First-principles data

formula  space group  case  theory  remark  result
Zr6GaBi2  P-62m  -  PBEsol  -  volume 22 Å³ per atom
Sc2Cu2Zn3  C2/m  Al substitutional on Zn (12-fold site), sublattice concentration 1/12  HSE06  -  substitution energy -0.3 eV
Ti5Sn3  P6_3/mcm  Sc substitutional on Ti (15-fold site), sublattice concentration 1/20  PET-OMat-S (machine-learned potential)  -  substitution energy -0.5 eV
Ru2Ir9Ni  P4/mmm  neutral Ni vacancy, 48-atom cell  r²SCAN  -  mean outward shift of the defect site's first shell of neighbours -0.013 Å; largest shift of a host atom 0.032 Å
RbBeI3  C2/m  -  PET-OMAD-S (machine-learned potential)  -  volume 37 Å³ per atom
SrAlGa5  P4mm  -  PBEsol  -  formation energy -0.2 eV per atom
TiAuZn2  -  slab model of the (110) surface, around 9 angstroms thick, outermost zinc swapped out for silver  vdW-DF2  -  work function 4.8 eV
(11-20) PbAl2ZrO6 surface  P-3m1  thickness t = 3.4 Å  HSE06  -  mean distance to the nearest neighbour 1.885 Å; distance between the film's outermost nuclei 2.215 Å; shortest distance between two atoms 1.727 Å
Fe3Ga2  R-3m  -  LDA  doubtful: it includes the strain energy of another functional's geometry  formation energy -0.1 eV per atom
Ga4Al4N7P  Cm  neutral N vacancy (site 4 of 7), 32-atom cell, chemical potentials of the pure elements  r²SCAN  -  formation energy 4.0 eV
SrCa2Ga2  I4/mmm  (100) surface, 14.5 Å film  vdW-DF  -  density of states within about 0.2 eV of the Fermi level 0.808 states/eV per atom
ordered In0.75Ga0.25Se  Pm-3m  -  HSE06  -  calculated band gap 0.0 eV